Simulation summary

Task: estimate the DFT (LDA) result for (Sr, Zr)-codoped w-GaN with Sr on 25% and Zr on 25% of cation sites (relaxed lattice parameters and positions (zero stress), one Ga₂₄Sr₁₂Zr₁₂N₄₈ SQS, no configurational averaging) (remark: the same calculation in r2SCAN+rVV10 missed its lab check).
Answer: ε∞ (E ⊥ c) 6.92 and ε_zz^∞ (z ∥ c) 6.91

Task: estimate the DFT-HSE06 result for wurtzite GaN with 50% Sc on the cation sublattice (relaxed lattice parameters and positions (zero stress), one Ga₂₄Sc₂₄N₄₈ SQS, no configurational averaging) (remark: the same calculation in r2SCAN+rVV10 missed its lab check).
Answer: ε∞ (E ⊥ c) 5.45 and ε_zz^∞ (z ∥ c) 5.66

Task: estimate the DFT-r2SCAN result for (Sr, Hf)-codoped w-GaN with Sr on 25% and Hf on 25% of cation sites (relaxed lattice parameters and positions (zero stress), one Ga₂₄Sr₁₂Hf₁₂N₄₈ SQS, no configurational averaging) (remark: the same calculation in r2SCAN+rVV10 missed its lab check).
Answer: ε∞ (E ⊥ c) 5.94 and ε_zz^∞ (z ∥ c) 6.01

Q: What does DFT-r2SCAN give for wurtzite GaN with Nd on 25% of the cation sites (stress-free, one quasi-random Ga36Nd12N48 cell) (remark: the same calculation in r2SCAN+rVV10 missed its lab check)?
A: The ε∞ (E ⊥ c) is 6.35 and the ε_zz^∞ (z ∥ c) is 6.36.

Q: What does DFT (LDA) give for (Zn, Ti)-codoped w-GaN with Zn on 16.7% and Ti on 16.7% of cation sites ((0001) film, biaxial strain ε = +2%, one quasi-random cation arrangement in a Ga₃₂Zn₈Ti₈N₄₈ cell) (remark: the same calculation in r2SCAN+rVV10 missed its lab check)?
A: The ε∞ (E ⊥ c) is 6.75 and the ε_zz^∞ (z ∥ c) is 7.02.

Q: What does DFT-r2SCAN give for wurtzite GaN with Yb on 33.3% of the cation sites (stress-free, one quasi-random Ga32Yb16N48 cell) (remark: the same calculation in r2SCAN+rVV10 missed its lab check)?
A: The ε∞ (E ⊥ c) is 5.79 and the ε_zz^∞ (z ∥ c) is 5.91.

Task: estimate the DFT-r2SCAN result for wurtzite GaN with 16.7% Yb on the cation sublattice (relaxed lattice parameters and positions (zero stress), one Ga₄₀Yb₈N₄₈ SQS, no configurational averaging) (remark: the same calculation in r2SCAN+rVV10 missed its lab check).
Answer: ε∞ (E ⊥ c) 5.63 and ε_zz^∞ (z ∥ c) 5.77

Task: estimate the DFT-r2SCAN result for wurtzite Al₀.₇₅Sc₀.₂₅N with 12.5% La on the cation sublattice (relaxed lattice parameters and positions (zero stress), one Al₃₀Sc₁₂La₆N₄₈ SQS, no configurational averaging) (remark: the same calculation in r2SCAN+rVV10 missed its lab check).
Answer: ε∞ (E ⊥ c) 5.44 and ε_zz^∞ (z ∥ c) 5.60